r²SCAN predicts that tetragonal BaZrIr [P4/nmm] has a total DOS at the Fermi energy calculated with SOC of 0.96 per eV per atom. r²SCAN gives tetragonal CaIr2GaSi [P4/nmm] a total DOS at the Fermi energy calculated with SOC of 0.31 per eV per atom. r²SCAN predicts that WFeRu2 [P4/mmm] has a total DOS at the Fermi energy calculated with SOC of 0.70 per eV per atom and a cohesive energy Ec including the spin-orbit interaction of 6.03 eV atom⁻¹. r²SCAN gives monoclinic HfAu4In [C2/m] a total DOS at the Fermi energy calculated with SOC of 0.18 per eV per atom. r²SCAN gives tetragonal CoPt6Zn [P4/mmm] a total DOS at the Fermi energy calculated with SOC of 0.78 per eV per atom and a cohesive energy Ec including the spin-orbit interaction of 4.86 eV atom⁻¹. r²SCAN predicts that orthorhombic Ca2Pt5Ge3 [Ibam] has a total DOS at the Fermi energy calculated with SOC of 0.51 per eV per atom. r2SCAN+rVV10 predicts that rhombohedral CrHf3S8 [R-3m] has a total DOS at the Fermi energy calculated with SOC of 0.48 per eV per atom and a cohesive energy Ec including the spin-orbit interaction of 5.42 eV atom⁻¹. r²SCAN predicts that tetragonal Rh2AuZn9 [P4/mmm] has a total DOS at the Fermi energy calculated with SOC of 0.28 per eV per atom. r²SCAN gives tetragonal SrSn8 [I4/mmm] a total DOS at the Fermi energy calculated with SOC of 0.56 per eV per atom. r²SCAN gives Pd6Pt2Sb [Immm] a total DOS at the Fermi energy calculated with SOC of 0.90 per eV per atom. r²SCAN gives monoclinic Ca8RhBi2 [C2/m] a total DOS at the Fermi energy calculated with SOC of 0.39 per eV per atom. r²SCAN gives cubic Li2YTl [Fm-3m] a total DOS at the Fermi energy calculated with SOC of 0.21 per eV per atom. r²SCAN predicts that tetragonal Sc3HfCu2 [P4/mmm] has a total DOS at the Fermi energy calculated with SOC of 0.75 per eV per atom and a cohesive energy Ec including the spin-orbit interaction of 4.46 eV atom⁻¹. r²SCAN predicts that tetragonal Y2TiPt3Ga4 [P-4m2] has a total DOS at the Fermi energy calculated with SOC of 0.63 per eV per atom. r2SCAN+rVV10 predicts that Cu2MnTe3 [P21/m] has a total DOS at the Fermi energy calculated with SOC of 0.37 per eV per atom. r²SCAN predicts that Pd4Au5Zn2 [P2/m] has a total DOS at the Fermi energy calculated with SOC of 0.28 per eV per atom.